DFT results

## an isolated pair of neutral Cr and Sr atoms, lowest electronic state found, positive if the Sr end is positive
scalar-relativistic r²SCAN results
net electric dipole at a pair distance of 0.25 Å: 0.91 D
net electric dipole at a pair distance of 0.3 Å: 1.39 D
net electric dipole at a pair distance of 0.35 Å: 1.90 D
net electric dipole at a pair distance of 0.4 Å: 2.56 D
net electric dipole at a pair distance of 0.45 Å: 1.58 D
net electric dipole at a pair distance of 0.5 Å: 2.57 D

## Si36N22C28H54 model of a-SiCN:H at 39 at% H, reaction Si-H + H2S → Si-SH + H2 of one molecule with one Si-H bond, lowest of all such bonds tested
r²SCAN on r²SCAN+rVV10 geometries results
remark: the same calculation in r2SCAN+rVV10 missed its lab check on reaction energies; the glass is a bond-switching model
overall reaction energy from the separated molecule and glass to the reacted glass and gaseous by-product (negative if exothermic): -0.59 eV

## the reaction CH3OH* → CH3* + OH* on Ru/Si-terminated CsCl-type RuSi(110)
harmonic transition-state theory on RPBE//rev-vdW-DF2 results
log10 k_fwd (s⁻¹) at 200 °C: 1.6
log10 k_fwd (s⁻¹) at 300 °C: 3.9
log10 k_fwd (s⁻¹) at 400 °C: 5.5
log10 kb (s⁻¹ per site, unit coverages) at 300 °C: -0.8
log10 γ at 300 °C, γ = reaction probability per gas-surface collision: -12.5

## alpha-quartz SiO2, interstitial N atom, each chemical potential set to the energy per atom of the pure element
r²SCAN with HSE06 band edges results
remark: a lower state may be missing; not checked against measurements
formation energy with the Fermi level at midgap: 4.55 eV
most stable charge state with the Fermi level at midgap: 0.00 e

## Al9Sr5 in No. 166, cell and coordinates from the r²SCAN meta-GGA
HSE results
average Fermi velocity: 5.99 ×10⁵ m/s

## single Bi atom on freestanding InSe monolayer with one Se vacancy in the top Se layer
rev-vdW-DF2 on r²SCAN+rVV10 geometries results
remark: the same calculation in r2SCAN+rVV10 missed its lab check
adsorption energy at the most stable site, relative to the isolated atom (positive = bound): 2.49 eV
energy of the most strongly bound site measured from the adatom state on the pristine sheet: -2.13 eV

## cubic SrTiO3 in Pm-3m, Y on Ti's site
DD-RSH-CAM results
remark: a lower state may be missing; this method missed its lab check
(0/−1) acceptor level above the valence band: 0.93 eV
(0/−1) acceptor level below the conduction band: 3.34 eV

## free pair of neutral boron and magnesium atoms, lowest state found, referenced to the free atoms
scalar-relativistic Hartree-Fock results
remark: not checked against measurements
interaction potential at an internuclear distance of 2.2 Å: -0.342 eV

## N occupying the oxygen site in amorphous 1:1:4 In-Ga-Zn oxide, on a threefold O site with Ga (1.85, 1.85 Å) and Zn (1.92 Å) neighbors in the defect-free host, Fermi energy at the conduction band edge, with respect to ½N2 and ½O2
DD-PBE0 results
remark: a learned potential made the glass; not checked against measurements, and a related check on crystals missed; a single hole may be bound too weakly; one site in one model
E_f (q = 0): 4.49 eV

## fcc Rh Σ11 (113)[1-10] symmetric tilt GB with Ti at the boundary, Rh-site substitution, solute areal density 1.19 nm⁻²
r²SCAN + Landauer transport results
remark: this method missed its lab check on pure metals' clean boundaries; may not be converged
solute contribution to the specific grain boundary resistance: 0.046 fΩ m²
AR: 0.241 fΩ m²
electron reflection coefficient R (mean): 36.2 %
Landauer conductance per unit cross-sectional area: 1.506 ×10¹⁵ S/m²

## Si-I, defect pair of Au at a substitutional site and C at a substitutional site, charge 0, spin 1/2, about Cs symmetry, nucleus: Si with 4 Si at 2.35 to 2.37 Å, 3.88 Å from the atom with the most spin, mean of 2 alike
HSE results
remark: the isotropic part lacks core polarization
²⁹Si a_iso: -24.1 MHz
A_dip(²⁹Si) (A∥ = A_iso + 2A_dip): -4.69 MHz

## 2×1-reconstructed (100) face of germanium with one hydrogen atom chemisorbed on every dimer atom, band of the antisymmetric C-H stretch of CH2 bonded to C and N (2 modes per cell) at the reacting site after the step Ge-H* + Hf(NEtMe)4 → Ge-Hf(NEtMe)3* + HNEtMe, cell area 1.3 nm²
r²SCAN+rVV10 results
remark: the product may have lower forms
intensity-weighted centroid of the harmonic frequencies: 2947 cm⁻¹
anharmonic wavenumber estimated from a Morse potential: 2809 cm⁻¹
harmonic frequency with H replaced by D: 2183 cm⁻¹

## gas-phase dissociative electron attachment e⁻ + Ph → C6H4⁻ (SMILES c1ccccc#1) + H, parent molecule: phenyl radical
B2GP-PLYP-D3(BJ)//ωB97X-D3(BJ) results
remark: not checked against measurements
0 K thermochemical limit for the reaction: 2.84 eV

## gas-phase dissociative electron attachment e⁻ + Co(CO)2(NO)(CNMe) → Co(CO)2(NO)⁻ + CNMe, CNMe: methyl isocyanide
r²SCAN-D4//ωB97X-D3(BJ) results
remark: not checked against measurements
0 K thermochemical limit for the reaction: -0.05 eV

## bare Cu(111) slab, surface Cu atom (bonded to 9 Cu, and to I and Sn of the adsorbate; level with the adsorbate-free surface's top heavy atom; one of 2 alike) beside reacted SnI4 (split into I2Sn (on Cu) and 2 × I (on Cu)), coverage = 1.14/nm2
r²SCAN on r²SCAN+rVV10 geometries results
remark: other products may be lower
Cu Bader charge (ground state): 0.01 e
final-state partial charge on Cu from Bader analysis, including the charge of the core hole: 0.52 e

## TaSi2 in P6222, Ti migration by the vacancy mechanism, on Ta's site, paired with a vacancy of Ta
r²SCAN results
Q_Bader(Ti), lowest-energy state: 1.28 e
magnetic moment of the titanium atom in the minimum-energy configuration: 0.0 μ_B
defect-induced volume change upon relaxation, lowest-energy state: -5.4 Å³
minimum Ti-Si distance in the ground state: 2.57 Å
minimum Ti-Ta distance in the ground state: 3.22 Å